VCu3 (space group Pm-3m) by optB88-vdW -> total magnetic moment per atom 0.77 μ_B/atom
In₃Rh₄Pd₂Gd₃ (space group Imm2) by PBEsol+U -> total magnetic moment per atom 1.80 μ_B/atom
Ag₄AuRh (space group Pmmm) by r2SCAN -> total magnetic moment per atom 0.13 μ_B/atom
MnNaSb (space group P4/nmm) by HLE17 -> total magnetic moment per atom 0.00 μ_B/atom
Bi₂Eu₃ (space group P3̄m1) by PBEsol+U -> total magnetic moment per atom 4.20 μ_B/atom
Bi₂Co₂VTi (space group P4̄m2), keeping the TiVCo₂Sb₂ lattice by r2SCAN+rVV10 -> total magnetic moment per atom 0.17 μ_B/atom
VBa₂O₄ (space group I4/mmm), +3% (100) biaxial strain by vdW-DF2 -> total magnetic moment per atom 0.14 μ_B/atom
Sn₃Co₆Ti₂Zr (space group Immm) by r2SCAN -> total magnetic moment per atom 0.50 μ_B/atom